{"formula": "amorphous In-Ga-O with In:Ga = 1:5", "case": "Ga atom (bonded to 4 O; 3.86 Å from the defect) at an O vacancy holding two H (charge +2; as one H on metal and a hydroxyl; the missing O was bonded to 1 In and 3 Ga; nearest metals Ga at 1.9 Å, Ga at 2.2 Å, Ga at 2.3 Å, In at 2.5 Å and Ga at 3.6 Å)", "xc": "LAK on r2SCAN geometries", "remark": "such values missed their lab check; a learned potential made the glass", "C_Q (e²qQ/h) of ⁷¹Ga [MHz]": 28.6}
{"formula": "a-InGaZnO4 model prepared by cooling at 3 K/ps", "case": "Ga atom (bonded to 4 O; 3.82 Å from the defect) at an O vacancy holding one H (charge -1; as H on metal; the missing O was bonded to 1 In, 1 Ga and 1 Zn; nearest metals In at 1.7 Å, Ga at 1.8 Å, Zn at 2.1 Å, Zn at 2.8 Å and Ga at 3.1 Å)", "xc": "LAK on r2SCAN geometries", "remark": "such values missed their lab check; a learned potential made the glass; metals trap two of the electrons, and in HSE06 such forms are almost never as stable as charge +1", "C_Q (e²qQ/h) of ⁷¹Ga [MHz]": -17.3}
{"formula": "a-Ga2O3", "case": "Ga atom (bonded to 5 O; 3.06 Å from the defect) at interstitial H (charge +1; as a hydroxyl; nearest metals Ga at 2.3 Å, Ga at 2.4 Å, Ga at 2.5 Å, Ga at 2.7 Å and Ga at 3.1 Å)", "xc": "LAK on r2SCAN geometries", "remark": "such values missed their lab check; a learned potential made the glass", "C_Q (e²qQ/h) of ⁷¹Ga [MHz]": -18.7}
{"formula": "amorphous Ga-Zn-O with Ga:Zn = 1:1", "case": "Ga atom (bonded to 4 O; 2.84 Å from the defect) at interstitial H (charge -1; as a hydroxyl; nearest metals Ga at 2.4 Å, Zn at 2.4 Å, Ga at 2.7 Å, Ga at 2.8 Å and Ga at 2.8 Å)", "xc": "HSE06 on r2SCAN geometries", "remark": "such values missed their lab check; a learned potential made the glass; metals trap two of the electrons, and in HSE06 such forms are almost never as stable as charge +1; includes a lasting rearrangement of the glass; the sign means little, as η is near 1", "C_Q (e²qQ/h) of ⁷¹Ga [MHz]": -10.1}
{"formula": "amorphous In-Ga-Zn oxide (In:Ga:Zn = 1:2:1)", "case": "Ga atom (with a share of the trapped electrons; neighbours O at 1.89, 1.94, 1.95 and 2.07 Å; nearest metal In at 2.75 Å; 1.75 Å from the defect) at an O vacancy (charge 0; the missing O was bonded to 1 In and 2 Ga; nearest metals In at 1.6 Å, Ga at 1.7 Å, Ga at 2.1 Å, Ga at 3.5 Å and Ga at 3.7 Å)", "xc": "r²SCAN", "remark": "such values missed their lab check; a learned potential made the glass", "C_Q (e²qQ/h) of ⁷¹Ga [MHz]": 21.8, "η (EFG)": 0.14}
{"formula": "non-crystalline In–Ga–Zn oxide with [In]:[Ga]:[Zn] = 1:4:1", "case": "Ga atom (bonded to 4 O; 3.99 Å from the defect) at an O vacancy holding one H (charge -1; as H on metal; the missing O was bonded to 3 Ga; nearest metals Ga at 1.8 Å, Ga at 2.0 Å, Ga at 2.3 Å, In at 2.8 Å and Ga at 2.9 Å)", "xc": "LAK on r2SCAN geometries", "remark": "such values missed their lab check; a learned potential made the glass; metals trap two of the electrons, and in HSE06 such forms are almost never as stable as charge +1; includes a lasting rearrangement of the glass", "C_Q (e²qQ/h) of ⁷¹Ga [MHz]": -9.2}
{"formula": "amorphous In-Ga-Zn oxide (In:Ga:Zn = 4:2:3)", "case": "Ga atom (bonded to 4 O at 1.81 to 1.86 Å), defect-free, quenched sample 2", "xc": "HSE06 on r2SCAN geometries", "remark": "such values missed their lab check; a learned potential made the glass", "C_Q (e²qQ/h) of ⁷¹Ga [MHz]": -14.8}
{"formula": "non-crystalline In–Ga–Zn oxide with [In]:[Ga]:[Zn] = 2:1:1", "case": "Ga atom (bonded to 4 O; 2.51 Å from the defect) at interstitial H (charge +1; as a hydroxyl; nearest metals Ga at 2.5 Å, In at 2.6 Å, In at 2.6 Å, Zn at 2.8 Å and In at 2.9 Å)", "xc": "HSE06 on r2SCAN geometries", "remark": "such values missed their lab check; a learned potential made the glass; the sign means little, as η is near 1", "C_Q (e²qQ/h) of ⁷¹Ga [MHz]": -18.8}
{"formula": "non-crystalline In–Ga–Zn oxide with [In]:[Ga]:[Zn] = 5:1:3", "case": "Ga atom (bonded to 4 O; 2.98 Å from the defect) at interstitial H (charge -1; as a hydroxyl; nearest metals Zn at 2.3 Å, Zn at 2.6 Å, Zn at 2.6 Å, In at 2.7 Å and Ga at 3.0 Å)", "xc": "r²SCAN", "remark": "such values missed their lab check; a learned potential made the glass; it may ionize in a larger cell; metals trap two of the electrons, and in HSE06 such forms are almost never as stable as charge +1", "C_Q (e²qQ/h) of ⁷¹Ga [MHz]": -20.3, "η (EFG)": 0.29}
{"formula": "non-crystalline In–Ga–Zn oxide with [In]:[Ga]:[Zn] = 1:3:2", "case": "Ga atom (bonded to 4 O; 3.68 Å from the defect) at an O vacancy (charge +2; the missing O was bonded to 2 In, 1 Ga and 1 Zn; nearest metals In at 2.1 Å, Ga at 2.2 Å, Zn at 2.5 Å, Zn at 3.6 Å and In at 3.6 Å)", "xc": "r²SCAN", "remark": "such values missed their lab check; a learned potential made the glass", "C_Q (e²qQ/h) of ⁷¹Ga [MHz]": 8.4, "η (EFG)": 0.33}
{"formula": "non-crystalline In–Ga–Zn oxide with [In]:[Ga]:[Zn] = 3:1:2", "case": "Ga atom (bonded to 4 O; 3.02 Å from the defect) at an O vacancy (charge 0; the missing O was bonded to 1 In, 1 Ga and 2 Zn; nearest metals In at 1.4 Å, Zn at 1.8 Å, Zn at 2.6 Å, Ga at 3.0 Å and Ga at 3.6 Å)", "xc": "LAK on r2SCAN geometries", "remark": "such values missed their lab check; a learned potential made the glass", "C_Q (e²qQ/h) of ⁷¹Ga [MHz]": -17.8}
{"formula": "non-crystalline In–Ga–Zn oxide with [In]:[Ga]:[Zn] = 3:2:1", "case": "Ga atom (bonded to 4 O; 3.82 Å from the defect) at an O vacancy holding one H (charge +1; as H on metal; the missing O was bonded to 3 In and 1 Ga; nearest metals Ga at 2.1 Å, In at 2.2 Å, In at 2.3 Å, In at 2.6 Å and Zn at 3.6 Å)", "xc": "HSE06 on r2SCAN geometries", "remark": "such values missed their lab check; a learned potential made the glass", "C_Q (e²qQ/h) of ⁷¹Ga [MHz]": 10.3}
{"formula": "amorphous Ga-Zn-O with Ga:Zn = 2:1", "case": "Ga atom (bonded to 5 O; to 4 O without the defect; 3.74 Å from the defect) at interstitial H (charge -1; as H on metal; nearest metals Ga at 1.7 Å, Ga at 1.8 Å, Ga at 3.2 Å, Ga at 3.3 Å and Ga at 3.6 Å)", "xc": "r²SCAN", "remark": "such values missed their lab check; a learned potential made the glass; usually not the lowest form at this charge; includes a lasting rearrangement of the glass", "C_Q (e²qQ/h) of ⁷¹Ga [MHz]": 12.3, "η (EFG)": 0.17}
{"formula": "non-crystalline In–Ga–Zn oxide with [In]:[Ga]:[Zn] = 2:2:1", "case": "Ga atom (with a share of the trapped electrons; neighbours O at 1.95, 2.03 and 2.03 Å; nearest metal Zn at 2.50 Å; 2.89 Å from the defect) at interstitial H (charge -1; as a hydroxyl; nearest metals Zn at 2.5 Å, In at 2.7 Å, In at 2.8 Å, Ga at 2.9 Å and Zn at 2.9 Å)", "xc": "HSE06 on r2SCAN geometries", "remark": "such values missed their lab check; a learned potential made the glass; it may ionize in a larger cell; metals trap two of the electrons, and in HSE06 such forms are almost never as stable as charge +1; includes a lasting rearrangement of the glass", "C_Q (e²qQ/h) of ⁷¹Ga [MHz]": -23.7, "η (EFG)": 0.77}
{"formula": "amorphous In-Ga-Zn oxide (In:Ga:Zn = 1:3:6)", "case": "Ga atom (bonded to 4 O; 2.26 Å from the defect) at interstitial H (charge -1; as a hydroxyl; nearest metals Ga at 2.3 Å, Zn at 2.4 Å, Zn at 2.5 Å, Zn at 2.6 Å and Zn at 2.6 Å)", "xc": "r²SCAN", "remark": "such values missed their lab check; a learned potential made the glass; metals trap two of the electrons, and in HSE06 such forms are almost never as stable as charge +1; includes a lasting rearrangement of the glass", "C_Q (e²qQ/h) of ⁷¹Ga [MHz]": -20.4, "η (EFG)": 0.87}
{"formula": "amorphous Ga-Zn-O with Ga:Zn = 5:1", "case": "Ga atom (bonded to 5 O; 3.35 Å from the defect) at an O vacancy (charge 0; the missing O was bonded to 3 Ga; nearest metals Ga at 1.4 Å, Ga at 1.5 Å, Ga at 2.1 Å, Ga at 3.2 Å and Ga at 3.3 Å)", "xc": "HSE06 on r2SCAN geometries", "remark": "such values missed their lab check; a learned potential made the glass", "C_Q (e²qQ/h) of ⁷¹Ga [MHz]": 17.4}